First-principles data

With r²SCAN+D3(BJ)-ATM, we obtain for an ultrathin sheet of HfVS<sub>2</sub>Se<sub>2</sub> (space group Cm) (N = 2 layers) a DOS near E<sub>F</sub> (about ±0.2 eV) of 0.262 states/eV per atom, an electron spin polarization in an energy window around E<sub>F</sub> of 66.25 % and a largest local magnetic moment (spin contribution) of 1.351 μ_B.

With DFT-PBEsol, we obtain for the Ba<sub>3</sub>Mg<sub>2</sub> (110) surface (space group P4/mmm) (12.1-Å-thick slab) a DOS near E<sub>F</sub> (about ±0.2 eV) of 1.263 states/eV per atom.

With hybrid DFT (HSE06), we obtain for the (11-20) surface of BaYZn2Ge2 (space group P-3m1) (6.4 Å film) a DOS near E<sub>F</sub> (about ±0.2 eV) of 0.342 states/eV per atom.

Calculations on the Mg<sub>3</sub>Hf<sub>3</sub>Zr (0001) surface (space group P6<sub>3</sub>/m) (9.9-Å-thick slab) with hybrid DFT (HSE06) yield a DOS near E<sub>F</sub> (about ±0.2 eV) of 0.745 states/eV per atom.

With HISS, we obtain for the Ti<sub>5</sub>In<sub>2</sub>Sn (100) surface (space group I4/mmm) (8.3-Å-thick slab) a DOS near E<sub>F</sub> (about ±0.2 eV) of 0.600 states/eV per atom.

Calculations on the Nb<sub>5</sub>Al<sub>3</sub> (101) surface (space group I4/mcm) (6.8-Å-thick slab) with r²SCAN+D3(BJ)-ATM yield a DOS near E<sub>F</sub> (about ±0.2 eV) of 0.820 states/eV per atom.

With hybrid DFT (HSE06), we obtain for the (10-10) surface of Ni5Al (space group P-62m) (7.4 Å film) a DOS near E<sub>F</sub> (about ±0.2 eV) of 0.246 states/eV per atom, an electron spin polarization in an energy window around E<sub>F</sub> of 9.67 % and a largest local magnetic moment (spin contribution) of 0.910 μ_B.

With DFT-PBEsol, we obtain for Sr<sub>4</sub>S<sub>3</sub> (space group R-3m) a DOS near E<sub>F</sub> (about ±0.2 eV) of 0.319 states/eV per atom, a polycrystalline shear modulus in the Voigt-Reuss-Hill approximation of 19.79 GPa, an E<sub>Hill</sub> of 50.67 GPa, a single-crystal elastic constant C11 of 69.85 GPa, a single-crystal elastic constant C12 of 23.71 GPa and a single-crystal elastic constant C13 of 22.09 GPa.

Calculations on the SrY<sub>4</sub>In<sub>5</sub> (110) surface (space group P4/mmm) (8.0-Å-thick slab) with DFT (r2SCAN) yield a DOS near E<sub>F</sub> (about ±0.2 eV) of 0.821 states/eV per atom.

Calculations on the RhPtCu<sub>4</sub> (110) surface (space group P4/mmm) (7.7-Å-thick slab) with TM yield a DOS near E<sub>F</sub> (about ±0.2 eV) of 0.942 states/eV per atom.

Calculations on the Ti<sub>2</sub>ZnN (001) surface (space group Cmcm) (8.3-Å-thick slab) with rVV10 yield a DOS near E<sub>F</sub> (about ±0.2 eV) of 0.752 states/eV per atom.

Calculations on the SrMgAl<sub>4</sub> (10-10) surface (space group P6/mmm) (16.1-Å-thick slab) with HSEsol yield a DOS near E<sub>F</sub> (about ±0.2 eV) of 0.504 states/eV per atom.

With hybrid DFT (HSE06), we obtain for the (010) surface of SrPd2Al (space group Pmmn) (13.8 Å film) (remark: doubtful) a DOS near E<sub>F</sub> (about ±0.2 eV) of 0.252 states/eV per atom.

Calculations on the MAX-phase V<sub>2</sub>CGe (11-20) surface (4.5-Å-thick slab) with hybrid DFT (HSE06) yield a DOS near E<sub>F</sub> (about ±0.2 eV) of 0.414 states/eV per atom.

With DFT-PBEsol, we obtain for LaPd<sub>2</sub>Ga<sub>2</sub> (space group P4/nmm) a DOS near E<sub>F</sub> (about ±0.2 eV) of 0.718 states/eV per atom.

With MS-PBEl, we obtain for a (110)-cut slab of ZrAu<sub>2</sub>Ga (~9 Å thick) a DOS near E<sub>F</sub> (about ±0.2 eV) of 0.652 states/eV per atom.

Calculations on a (110)-cut slab of RhPt<sub>2</sub>Al<sub>3</sub> (~8 Å thick) with DFT-PBEsol yield a DOS near E<sub>F</sub> (about ±0.2 eV) of 0.366 states/eV per atom.

Calculations on the BaMg (110) surface (space group P4/mmm) (12.2-Å-thick slab) with DFT (r2SCAN) yield a DOS near E<sub>F</sub> (about ±0.2 eV) of 1.018 states/eV per atom.

Calculations on the LaRu<sub>2</sub>Si<sub>2</sub>N (100) surface (space group I4/mmm) (8.1-Å-thick slab) with DFT (r2SCAN) (remark: doubtful) yield a DOS near E<sub>F</sub> (about ±0.2 eV) of 0.476 states/eV per atom.

With PBEsol+D3, we obtain for an ultrathin sheet of AuF<sub>2</sub> (gold difluoride) (space group Cmce) (N = 4 layers) (remark: doubtful: the k-mesh, or the interpolation on it, may be too coarse) a DOS near E<sub>F</sub> (about ±0.2 eV) of 0.409 states/eV per atom.

Calculations on a (10-10) film of Hf6Sn2Ge (about 13 Å thick (on the ordered crystal's own axes), with In for the outermost Sn) with hybrid DFT (HSE06) yield a DOS near E<sub>F</sub> (about ±0.2 eV) of 0.699 states/eV per atom.

With DFT (r2SCAN), we obtain for the LaPdAuGe<sub>2</sub> (100) surface (space group P4/nmm) (6.6-Å-thick slab) a DOS near E<sub>F</sub> (about ±0.2 eV) of 0.637 states/eV per atom.

With hybrid DFT (HSE06), we obtain for a (001)-cut slab of Pd<sub>8</sub>Al (~8 Å thick) a DOS near E<sub>F</sub> (about ±0.2 eV) of 0.693 states/eV per atom.

With vdW-DF-cx, we obtain for BaMg2Si2 (space group I4/mmm) a DOS near E<sub>F</sub> (about ±0.2 eV) of 0.287 states/eV per atom.

Calculations on TaRu<sub>3</sub>Al<sub>2</sub> (space group P4/mmm) with DFT (LDA) yield a DOS near E<sub>F</sub> (about ±0.2 eV) of 0.376 states/eV per atom.

With DFT-PBEsol, we obtain for the HfW<sub>3</sub>C<sub>4</sub> (010) surface (space group C2/m) (6.2-Å-thick slab) a DOS near E<sub>F</sub> (about ±0.2 eV) of 0.504 states/eV per atom.

With DFT-PBEsol, we obtain for the RuNi<sub>5</sub> (010) surface (space group Pmmn) (7.5-Å-thick slab) a DOS near E<sub>F</sub> (about ±0.2 eV) of 1.792 states/eV per atom, an electron spin polarization in an energy window around E<sub>F</sub> of -7.85 % and a largest local magnetic moment (spin contribution) of 0.296 μ_B.

Calculations on the IrRhPd (10-10) surface (space group P-3m1) (9.4-Å-thick slab) with DFT-PBEsol yield a DOS near E<sub>F</sub> (about ±0.2 eV) of 1.457 states/eV per atom.

With DFT (LDA), we obtain for MoPt<sub>2</sub> (space group Immm) a DOS near E<sub>F</sub> (about ±0.2 eV) of 0.602 states/eV per atom and a mean Fermi speed of 5.420 10⁵ m/s.

Calculations on Li<sub>2</sub>MgIn (space group Fm-3m) with rVV10 yield a DOS near E<sub>F</sub> (about ±0.2 eV) of 0.310 states/eV per atom and a mean Fermi speed of 10.05 10⁵ m/s.

Calculations on Y2ScGe2 (space group P4/mbm) with DFT (r2SCAN) yield a DOS near E<sub>F</sub> (about ±0.2 eV) of 0.750 states/eV per atom.

With HISS, we obtain for the EuIrSn<sub>2</sub> (001) surface (space group Cmcm) (15.0-Å-thick slab) a DOS near E<sub>F</sub> (about ±0.2 eV) of 0.358 states/eV per atom, an electron spin polarization in an energy window around E<sub>F</sub> of 8.61 % and a largest local magnetic moment (spin contribution) of 6.955 μ_B.